DFT results

At the r2SCAN level, BaIrZn3 (space group Imma) shows a density of states at the Fermi level with spin-orbit coupling of 0.37 per eV per atom.